We ran DD-r²SCAN on Hg on Hf's site in monoclinic HfO2 (space group P21/c) (net spin 1 μB at charge -3 and 0 μB at charge -4, in a metastable form at charge -3) (remark: one charge is never the lowest (negative U); it has rearranged away from the named sites; such values missed their lab check) and found that its vertical PL energy, conduction band electron captured by the defect at q = -3 is 0.58 eV and its vertical excitation energy from the defect level to the CBM, initial charge state -4 is 3.60 eV.